DFT results

When polar o-Hf0.5Zr0.5O2 with 6.25% of the cations replaced by Lu and 1.56% of the O sites left vacant as compensation ((001) film at 0% biaxial strain, one quasi-random Hf15Zr15Lu2O63 cell, uniform polarization reversal through the tetragonal structure) is calculated with HSE06 on r2SCAN+rVV10 geometries (remark: not checked against measurements), the barrier height for polarization switching is 45.5 meV per formula unit.

When polar orthorhombic (Pca21) HfO2 with La on 6.25% of the cation sites and compensating vacancies on 1.56% of the O sites ((111) film at -2% biaxial strain, one quasi-random Hf30La2O63 cell, lowest unconstrained path found for polarization reversal in 32 formula units) is calculated with HSE06 on r2SCAN+rVV10 geometries (remark: not checked against measurements), the barrier height for polarization switching is 57.7 meV per formula unit.

We ran r2SCAN+rVV10 on wurtzite AlN with C and O substituting for 4.17% and 4.17% of the anions, respectively (stress-free, Al48C2N44O2 cell, lowest unconstrained path found for polarization reversal in 48 formula units) (remark: not checked against measurements) and found that its barrier height for polarization switching is 85.0 meV per formula unit.

We ran DFT-LDA on wurtzite ZnO with Sn on 4.17% of the cation sites and compensating vacancies on 4.17% of the cation sites (stress-free, one quasi-random Zn44Sn2O48 cell, uniform polarization reversal through the layered hexagonal structure) (remark: not checked against measurements) and found that its barrier height for polarization switching is 72.4 meV per formula unit, its relative energy of the reversed state (initial state = 0, dopants not redistributed) is 3.7 meV per formula unit and its spontaneous polarization Ps (half the switched charge along c) is 77.0 μC cm⁻².

When polar o-HfO2 with 6.25% of the cations replaced by Na and 4.69% of the O sites left vacant as compensation (stress-free, one quasi-random Hf30Na2O61 cell, uniform polarization reversal with oxygen crossing the cation planes, through Pbcm) is calculated with r²SCAN (remark: not checked against measurements), the barrier height for polarization switching is 186.5 meV per formula unit, the relative energy of the reversed state (initial state = 0, dopants not redistributed) is 19.7 meV per formula unit and the spontaneous polarization Ps (half the switched charge along c) is 68.0 μC cm⁻².

We ran r2SCAN+rVV10 on polar orthorhombic (space group No. 29) HfO2 with Ca on 3.12% of cation sites, compensating V_O on 1.56% and uncompensated V_O on 3.12% of O sites (stress-free, one quasi-random Hf31CaO61 cell, uniform polarization reversal with oxygen crossing the cation planes, through Pbcm) (remark: not checked against measurements) and found that its barrier height for polarization switching is 161.0 meV per formula unit, its relative energy of the reversed state (initial state = 0, dopants not redistributed) is 14.3 meV per formula unit and its spontaneous polarization Ps (half the switched charge along c) is 66.5 μC cm⁻².

We ran GGA-PBEsol on wurtzite-structure AlN containing 4.17 at.% beryllium and 4.17 at.% tin relative to total cations (stress-free, one quasi-random Al44Be2Sn2N48 cell, uniform polarization reversal through the layered hexagonal structure) (remark: not checked against measurements) and found that its barrier height for polarization switching is 214.6 meV per formula unit, its relative energy of the reversed state (initial state = 0, dopants not redistributed) is 1.5 meV per formula unit and its spontaneous polarization Ps (half the switched charge along c) is 133.8 μC cm⁻².

When polar orthorhombic (Pca21) HfO2 with Ca on 6.25% of the cation sites and W on 6.25% of the cation sites (stress-free, one quasi-random Hf28Ca2W2O64 cell, uniform polarization reversal with the polar and spacer layers swapping roles) is calculated with DFT-LDA (remark: not checked against measurements; the band's highest image may be no saddle; another path to the same state is lower), the barrier height for polarization switching is 108.8 meV per formula unit.

We ran r2SCAN+rVV10 on polar orthorhombic (Pca21) ZrO2 with Ga on 6.25% of the cation sites and compensating vacancies on 1.56% of the O sites ((001) film at -1% biaxial strain, one quasi-random Zr30Ga2O63 cell, lowest unconstrained path found for polarization reversal in 32 formula units) (remark: not checked against measurements) and found that its barrier height for polarization switching is 26.1 meV per formula unit.

When wurtzite-type Al0.75Sc0.25N containing O at 6.25% of anion sites and charge-balancing cation vacancies at 2.08% of cation sites ((0001) film at -3% biaxial strain, one quasi-random Al35Sc12N45O3 cell, uniform polarization reversal through the layered hexagonal structure) is calculated with GGA-PBEsol (remark: not checked against measurements), the barrier height for polarization switching is 462.6 meV per formula unit and the relative energy of the reversed state (initial state = 0, dopants not redistributed) is 9.3 meV per formula unit.

We ran GGA-PBEsol on yttrium-substituted HfO2 in the ferroelectric o-phase (Pca21) with a cation doping level of 6.25%, a compensating vacancy concentration of 1.56% of O sites and sequential dopant filling of adjacent (001) cation layers (stress-free, Hf30Y2O63 cell, lowest unconstrained path found for polarization reversal in 32 formula units) (remark: not checked against measurements) and found that its barrier height for polarization switching is 51.8 meV per formula unit.

When wurtzite-type ZnS with cadmium substituted on 25% of the cation sites (stress-free, one quasi-random Zn36Cd12S48 cell, lowest unconstrained path found for polarization reversal in 48 formula units) is calculated with r2SCAN+rVV10 (remark: not checked against measurements), the barrier height for polarization switching is 81.8 meV per formula unit.

We ran HSE06 on r2SCAN+rVV10 geometries on polar orthorhombic (Pca21) ZrO2 with Y on 3.12% of the cation sites and Cl on 1.56% of the anion sites (stress-free, one quasi-random Zr31YO63Cl cell, uniform polarization reversal with oxygen crossing the cation planes, through Pbcm) (remark: not checked against measurements) and found that its barrier height for polarization switching is 154.7 meV per formula unit.

We ran r2SCAN+rVV10 on wurtzite-structure Al0.75Sc0.25N containing 8.33 at.% calcium and 8.33 at.% hafnium relative to total cations (stress-free, one quasi-random Al28Sc12Hf4Ca4N48 cell, lowest unconstrained path found for polarization reversal in 48 formula units) (remark: not checked against measurements) and found that its barrier height for polarization switching is 53.4 meV per formula unit.

We ran r2SCAN+rVV10 on polar orthorhombic (Pca21) ZrO2 with Ca on 3.12% of the cation sites and W on 3.12% of the cation sites (stress-free, one quasi-random Zr30CaWO64 cell, uniform polarization reversal through the tetragonal structure) (remark: not checked against measurements) and found that its barrier height for polarization switching is 34.7 meV per formula unit, its relative energy of the reversed state (initial state = 0, dopants not redistributed) is -3.8 meV per formula unit and its spontaneous polarization Ps (half the switched charge along c) is 52.9 μC cm⁻².

We ran r2SCAN+rVV10 on polar orthorhombic (Pca21) Hf0.5Zr0.5O2 with Sr on 3.12% of the cation sites and compensating vacancies on 1.56% of the O sites ((001) film at +2% biaxial strain, one quasi-random Zr16Hf15SrO63 cell, lowest unconstrained path found for polarization reversal in 32 formula units) (remark: not checked against measurements; the path passes a structure below both polar states; its saddle is one of uniform reversal) and found that its barrier height for polarization switching is 18.2 meV per formula unit.